Computed values

RbKNaFeF6 (F-43m) | r2SCAN+U | density: 3.59 g/cm³ | energy above competing phases: 2 meV/atom
TmCuO2 (P63/mmc) | DFT-r2SCAN | density: 7.56 g/cm³ | energy above competing phases: 25 meV/atom